Computed values

Compound & Symmetry & Case & Functional & Remark & ΔEf [eV] \\
\hline
TiZr₂HfO₈ & Cmm2, No. 35 & V_O× (site 4 of 4), 24-atom supercell, elemental reference states & PBE & doubtful: it includes the strain energy of another functional's geometry & 6.3 \\